{"formula": "CaO", "sg": "P63/mmc", "xc": "DFT-HSE06", "calculated smallest direct gap [eV]": 5.137, "lab value": "CaO (NaCl type, Fm-3m): smallest direct gap 6.88 eV (single crystal, 2 K, direct gap at X point)"}
{"formula": "magnesium lanthanum oxide (MgLa2O4)", "sg": "Cmce", "xc": "DFT-r2SCAN", "calculated smallest direct gap [eV]": 3.632}
{"formula": "Al2CS", "sg": "P-4m2", "case": "+4.5% shear strain between [001] and [110]", "xc": "v2-sregTM", "calculated smallest direct gap [eV]": 1.435}
{"formula": "thallium tin gallium fluoride (TlSnGaF6)", "sg": "P3", "xc": "r²SCAN+rVV10", "calculated smallest direct gap [eV]": 4.794}
{"formula": "NaGaSi", "sg": "P63/mmc", "xc": "DFT-HSE06", "calculated smallest direct gap [eV]": 0.946}
{"formula": "NOClF4", "sg": "I4cm", "case": "at 4.5 GPa", "xc": "r²SCAN+D3(BJ)", "calculated smallest direct gap [eV]": 2.618}
{"formula": "Ag2HSeI", "sg": "P2_1/m", "case": "in the K2HSeI lattice", "xc": "DFT-HSE06", "remark": "doubtful: a control may not isolate what it is meant to, or may not be quite as described", "calculated smallest direct gap [eV]": 2.384}
{"formula": "Sr2LuPO6", "sg": "Fm-3m", "case": "initial space group: Fm-3m", "xc": "DD-RSH-CAM", "calculated smallest direct gap [eV]": 8.333}
{"formula": "PbSi3O8", "sg": "P2/m", "xc": "DFT-PBEsol", "calculated smallest direct gap [eV]": 1.263}
{"formula": "chalcopyrite CdSiP2", "case": "at 2 GPa", "xc": "GW (G0W0@HSE06)", "calculated smallest direct gap [eV]": 1.999, "lab value": "CdSiP2 (chalcopyrite, I-42d) at ambient pressure: smallest direct gap 2.71 eV (90 K, thermoreflectance)"}
{"formula": "Sn3Pb3S2Se4", "sg": "C2", "case": "+1% biaxial strain in the (010) plane, other dimensions held", "xc": "DFT-HSE06", "calculated smallest direct gap [eV]": 0.419}
{"formula": "potassium lead thallium bromide (KPbTlBr6)", "sg": "P312", "xc": "DD-r²SCANH", "calculated smallest direct gap [eV]": 3.483}